Computed values

Q: What does LDA give for rhombohedral Al2CS (space group R3m, no. 160) (remark: doubtful)?
A: The calculated minimum vertical band gap is 1.677 eV.